DFT results

gallium nitride (GaN), Ba dopant on a Ga site, charge -1
functional: r2SCAN
d_Ba–N (3 nearest N): 2.43 Å
stretching force constant between barium and each of its 3 nearest nitrogen atoms: 7.2 eV/Å²
Ba–N distance (4th nearest N atom): 2.48 Å
bond-stretching force constant k between Ba and its 4th closest N atom: 6.1 eV/Å²